Calculated properties

Crystal	Symmetry	System	Method	Result
RhCo2	P-3m1	(11-20) facet, 6.5 Å thick film	PBE	net spin moment 1.42 μB/atom
Ag2Se	P212121	Bi substituting for Se, 1 in 8	PBE	substitution energy E_sub 0.85 eV
TaSnSe4	P2/m	-	PBE	DOS within ~0.2 eV of EF 0.423 states/eV per atom
Fe2RhCo	Fm-3m	(110) surface, 6.1 Å film	PBEsol	average nearest-neighbour interatomic distance 2.461 Å; film thickness (nucleus to nucleus) 4.171 Å; minimum nearest-neighbour distance 2.397 Å